compound; space group; functional; G [GPa]; modulus of elasticity [GPa]
AgMnF6; P-1; r2SCAN+U; 18; 45